First-principles data

hydroxylated m-ZrO2(-111) at a bridging OH coverage of 4.5 nm⁻², surface Zr atom (bonded to 6 O; 1.8 Å below the adsorbate-free surface's top heavy atom) beside reacted Hf(NEt2)4 (turned into C16H41HfN4 (with H from the slab, on O)), 0.56 nm⁻² coverage by PBEsol ΔSCF on r2SCAN+rVV10 geometries (remark: its lab check passed, but had no case like this; other products may be lower; less sure for a transition metal in a compound) -> XPS chemical shift of Zr 3d5/2 from the substrate component 0.07 eV